Formula, Symmetry, Case, Theory, Remark, Result
monoclinic ZrHfO₄, Pc, "Si incorporated on the Hf sublattice next to Mg incorporated on the Hf sublattice, atomically ordered alloy", r²SCAN, the host may rearrange around Mg_Hf–Si_Hf(0), metastable (0/−1) thermodynamic transition level above the valence band edge 1.04 eV
monoclinic ZrO2, P21/c, Cl on O's site next to N on O's site, r²SCAN, the host may rearrange around Cl_O–N_O(+2), metastable (+2/+1) thermodynamic transition level above the valence band edge 1.31 eV